Calculated properties

NbZrHf2O8 in No. 115
functional: DFT (PBEsol)
formation energy per atom: -3.31 eV per atom

WN in P63mc
functional: DFT (PBEsol)
D_calc: 14.23 g/cm³
mean nearest-neighbour distance: 1.987 Å
a: 2.887 Å
c-axis length: 6.399 Å
min. NN distance for W: 1.987 Å
experimental value: WN (phase not stated): density 15940 kg/m³, or 15.94 g/cm³

ordered CdS0.6Se0.4 in No. 160, -1% isotropic strain within the (0001) plane
functional: PBE0
computed electronic band gap: 2.27 eV

Ga2GeSiO7 in Cm
functional: DFT (PBEsol)
effective mass of electrons: 0.32 m0